Computed values

Within DFT-PBE, CaF2-type cobalt disilicide (+3% shear, axes [001] and [110]) is found to have a lowest optical-branch frequency at the BZ center (negative for an imaginary mode) of 316.5 cm-1. layered hexagonal aluminium nitride was studied in DFT-PBEsol (remark: doubtful), where its lowest optical-branch frequency at the BZ center (negative for an imaginary mode) equals 271.0 cm-1. Within PET-OMat-S (machine-learned potential), zinc-blende manganese mononitride (+2% equibiaxial strain in (110), other strain components zero) is found to have a lowest optical-branch frequency at the BZ center (negative for an imaginary mode) of 528.6 cm-1. Within DFT-PBE, Ba2YNbO6 (space group Fm-3m) (-0.75% uniaxial strain along [111]) is found to have a lowest optical-branch frequency at the BZ center (negative for an imaginary mode) of -90.11 cm-1, a one-third of the trace of the high-frequency dielectric tensor of 4.801, a long-wavelength refractive index n∞ averaged over polarisation directions of 2.191 and a Δn (ne − no) of -0.002. Mg2 O6 Si1 Ti1 (space group R3, no. 146) (uniaxially strained by +1% along [0001]) was studied in rigid-ion Morse (force field), where its lowest optical-branch frequency at the BZ center (negative for an imaginary mode) equals 194.7 cm-1. Al3 As2 Sb1 (space group I4̄m2, no. 119) ((001)-plane biaxial strain: -2%) was studied in DFT-PBE, where its lowest optical-branch frequency at the BZ center (negative for an imaginary mode) equals 68.71 cm-1. Mg1 Se2 Zn1 (space group R3̄m, no. 166) (under 1.5 GPa) was studied in PET-MAD-S 1.6 (machine-learned potential), where its lowest optical-branch frequency at the BZ center (negative for an imaginary mode) equals 71.94 cm-1. Within MACE-MPA-0 (machine-learned potential), Co1 Ni2 Pd3 Si3 (space group P3m1, no. 156) is found to have a lowest optical-branch frequency at the BZ center (negative for an imaginary mode) of 34.93 cm-1.